First-principles data

| Compound | Case | Theory | Remark | Result |
|---|---|---|---|---|
| interfacial Ru in the Ir(111)/Si3N4(0001) coincidence interface (beta polymorph of Si3N4) | one solute atom per 1.60 nm², matched at 25:3 surface cells, rotated by 30°, Si3N4 strained by 3.2% and 3.2% | r²SCAN | not checked against measurements; an idealized interface, with no sites tried inside the Si3N4; the fracture surfaces are metastable; includes a transfer of charge that parted faces wouldn't have | free-surface segregation energy from a substitutional site in bulk Ir (negative if bound) (solute on the Si3N4 fracture surface) 1.73 eV |
| Ta at the coincidence interface of Ir(111) with Ta-terminated WC-type TaN(0001) | one solute atom per 1.02 nm², matched at 16:13 surface cells, rotated by 13.9°, TaN strained by 2.7% and 2.7% | r²SCAN | not checked against measurements; an idealized interface, with no sites tried inside the TaN; the host has moments that may be an artifact; the conductor would break within itself first | free-surface segregation energy from a substitutional site in bulk Ir (negative if bound) (solute on the TaN fracture surface) 3.36 eV |
| interfacial Mg in the Ir(111)/Ti-TiN(111) coincidence interface (Ti-terminated TiN) | one solute atom per 1.02 nm², matched at 16:13 surface cells, rotated by 13.9°, TiN strained by 0.8% and 0.8% | r²SCAN | not checked against measurements; an idealized interface, with no sites tried inside the TiN; the conductor would break within itself first | free-surface segregation energy from a substitutional site in bulk Ir (negative if bound) (solute on the TiN fracture surface) 0.57 eV |
| Cu at the coincidence interface of Ir(111) with bcc Ta(110) | one solute atom per 0.77 nm², matched at 6:5 surface cells, rotated by 19.5°, Ta strained by 0.8% and -1.3% | r²SCAN | not checked against measurements; an idealized interface, with no sites tried inside the Ta; the conductor would break within itself first | free-surface segregation energy from a substitutional site in bulk Ir (negative if bound) (solute on the Ir fracture surface) -0.37 eV |